{"formula": "breakdown of HCOOH already adsorbed on molybdenum (110) into HCO* and OH*", "xc": "r2SCAN+rVV10//rev-vdW-DF2", "remark": "the same calculation in rev-vdW-DF2 missed its lab check", "activation energy from the adsorbed reactant [eV]": 0.28, "ETS − E(gas-phase reactant) [eV]": -1.65}
{"formula": "the reaction Ru(C6H6)* → Ru* + C6H6* on Ru(10-11)", "xc": "optB88-vdW//rev-vdW-DF2", "remark": "the same calculation in rev-vdW-DF2 missed its lab check; an earlier saddle may be higher", "activation energy from the adsorbed reactant [eV]": 0.12}
{"formula": "CH3CH2OH* dissociation to CH3CH2O* + H* at the (111) surface of copper", "xc": "r2SCAN+rVV10//rev-vdW-DF2", "remark": "the same calculation in rev-vdW-DF2 missed its lab check", "activation energy from the adsorbed reactant [eV]": 1.07, "ETS − E(gas-phase reactant) [eV]": 0.40}
{"formula": "CH3NC(CH3)NC* dissociation to CH2NC(CH3)NC* + H* at the (111) surface of iridium", "xc": "optB88-vdW//rev-vdW-DF2", "remark": "the same calculation in rev-vdW-DF2 missed its lab check", "activation energy from the adsorbed reactant [eV]": 0.62}
{"formula": "scission of chemisorbed Sc(CH3NCH2) into adsorbed Sc and adsorbed CH3NCH2 on Al/Sc-terminated Al3Sc(111)", "xc": "rev-vdW-DF2", "remark": "this method missed its lab check; the saddle is mainly another motion than the bond's breaking", "activation energy from the adsorbed reactant [eV]": 0.98}
{"formula": "reaction AlH2(acac)* → AlH(acac)* + H* on Al-terminated RuAl(100)", "case": "acac: acetylacetonate", "xc": "optB88-vdW//rev-vdW-DF2", "remark": "the same calculation in rev-vdW-DF2 missed its lab check", "activation energy from the adsorbed reactant [eV]": 0.58, "ETS − E(gas-phase reactant) [eV]": -2.42}
{"formula": "the reaction SiI3N(C(CH3)(NCH(CH3)2))(CH(CH3)2)* → iPr-amd* + SiI3* on Si-terminated NiSi2(111)", "case": "iPr-amd: N,N'-diisopropylacetamidinate", "xc": "rev-vdW-DF2", "remark": "this method missed its lab check; a lower, chelated state may have been missed", "activation energy from the adsorbed reactant [eV]": 1.60}
{"formula": "NH2* → NH* + H* step on an Rh(111) surface pre-dosed with 6.0 NH per nm²", "case": "lateral cell area: 1.01 nm²", "xc": "rev-vdW-DF2", "remark": "this method missed its lab check on clean surfaces' barriers", "activation energy from the adsorbed reactant [eV]": 1.32, "Ea,rev (from separately adsorbed products) [eV]": 1.27, "ETS(covered) − ETS(clean), both relative to the gas phase [eV]": 0.87}
{"formula": "the reaction Si2H6* → 2 SiH3* on Si-terminated C54-TiSi2(111) precovered with 3.7 N(CH3)2 per nm²", "case": "1.36 nm² cell", "xc": "r2SCAN+rVV10//rev-vdW-DF2", "remark": "the same calculation in rev-vdW-DF2 missed its lab check on clean surfaces' barriers; an adsorbed state may be short-lived; it may split as it lands; the layer rearranges into a higher form than its reference, and a lower one may exist", "activation energy from the adsorbed reactant [eV]": 0.75}
{"formula": "the reaction SiClN(C(CH3)(NCH(CH3)2))(CH(CH3)2)* → iPr-amd* + SiCl* on Ni/Si-terminated NiSi(111)", "case": "iPr-amd: N,N'-diisopropylacetamidinate", "xc": "optB88-vdW//rev-vdW-DF2", "remark": "the same calculation in rev-vdW-DF2 missed its lab check; the surface itself rearranges", "activation energy from the adsorbed reactant [eV]": 0.86}
{"formula": "the reaction Mo(N(CH3)2)4(NH2)* → Mo(N(CH3)2)3(NH2)* + N(CH3)2* on Mo/N-terminated β-Mo2N(001)", "xc": "optB88-vdW//rev-vdW-DF2", "remark": "the same calculation in rev-vdW-DF2 missed its lab check", "activation energy from the adsorbed reactant [eV]": 0.13}
{"formula": "the reaction MoO(OH)Cl2* → MoOCl2* + OH* on Si-terminated hexagonal MoSi2(10-11)", "xc": "optB88-vdW//rev-vdW-DF2", "remark": "the same calculation in rev-vdW-DF2 missed its lab check", "activation energy from the adsorbed reactant [eV]": 0.32}
{"formula": "the reaction CH3CCHCCH2* → CH3CCH* + CH2C* on Al/Rh-terminated RhAl(110)", "xc": "r2SCAN+rVV10//rev-vdW-DF2", "remark": "the same calculation in rev-vdW-DF2 missed its lab check; the barrier may be too low, as DFT didn't follow the whole path", "activation energy from the adsorbed reactant [eV]": 1.31}
{"formula": "CNH2(ads) → NH2(ads) + C(ads) on mixed-terminated (N/Ti) TiN(100)", "xc": "optB88-vdW//rev-vdW-DF2", "remark": "the same calculation in rev-vdW-DF2 missed its lab check", "activation energy from the adsorbed reactant [eV]": 0.62}
{"formula": "Co(CO)(NO)* → Co(CO)* + NO* on Si-terminated CoSi2(111)", "xc": "RPBE//rev-vdW-DF2", "remark": "the saddle has no imaginary mode on a rigid slab", "activation energy from the adsorbed reactant [eV]": 0.25}
{"formula": "the reaction SiHBr* → SiH* + Br* on Si-terminated TiSi(210) (axes b < c < a)", "xc": "rev-vdW-DF2", "remark": "this method missed its lab check", "activation energy from the adsorbed reactant [eV]": 0.18}